Calculated properties

| Crystal | Symmetry | Case | Functional | V/N [Å^3/atom] |
|---|---|---|---|---|
| RbIBr2 (rubidium dibromoiodate) | R-3m, rhombohedral | under uniaxial strain of -1.2% in the [0001] direction | r2SCAN | 54.7 |
| VMnAl2 | P4/mmm | -3% biaxial strain in the (001) plane | LDA | 12.8 |